Computed values

Task: estimate the MACE-MPA-0+D3(BJ) (machine-learned potential) result for ordered YSc0.5Al0.5N2 (space group Pmmm, no. 47).
Answer: E_f -1.5 eV per atom

Task: estimate the r2SCAN meta-GGA result for the sodium silver fluoride NaAgF6 (space group R-3, no. 148) (uniaxial strain ∥ [1-100]: -1%) (remark: without LO-TO splitting).
Answer: highest-frequency Γ mode without LO–TO splitting 637 cm-1

Task: estimate the DFT (PBEsol) result for Mg2Zr2Li (space group I4/mmm).
Answer: frequency of the lowest Γ-point optical mode (negative values denote imaginary frequencies) 79.72 cm-1

Q: What does DFT (PBEsol) give for PNO (space group I212121) (-0.8% uniaxial strain along [100])?
A: The static dielectric constant is 6.

Q: What does GAM give for TiRh2 (space group Cmmm)?
A: The volume per atom is 15 Å^3/atom.

Q: What does DFT (PBEsol) give for ordered In0.5GaAl0.5O3 (space group R-3, no. 148)?
A: The static dielectric constant is 14.

Q: What does PBEsol+SOC give for WZrS2Se2 (space group P3m1, no. 156)?
A: The D(E) averaged from about 0.2 eV below to about 0.2 eV above EF is 0.287 states/eV per atom.

Task: estimate the DFT (PBEsol) result for the cadmium zinc indium oxide CdZn2In2O6 (space group R3m, no. 160).
Answer: calculated Eg (direct) 0.402 eV